Calculated properties

Hg3S2Se [Immm, no. 71], keeping the Cd3S2Se lattice
functional: PBEsol
mean nearest-neighbor separation: 2.696 Å
average distance from the Hg site to its 6 nearest neighbors: 2.739 Å

GaAlPBi [Pmm2, no. 25], keeping the GaAlPSb lattice
functional: r²SCAN
mean nearest-neighbor separation: 2.460 Å
average distance from the Bi site to its 4 nearest neighbors: 2.637 Å

Hf3TaO [Pm-3m, no. 221], uniaxial strain ∥ [110]: +4.5%, transverse dimensions constant
functional: r²SCAN
mean nearest-neighbor separation: 2.422 Å
minimum first-shell distance around Hf: 2.218 Å
distance from Hf to its farthest first-shell neighbor: 2.268 Å

Ti4Pt4PbSi3 [I-42m], on the lattice of Ti4Pt4GeSi3
functional: r²SCAN
mean nearest-neighbor separation: 2.494 Å
average distance from the Pb site to its 4 nearest neighbors: 2.684 Å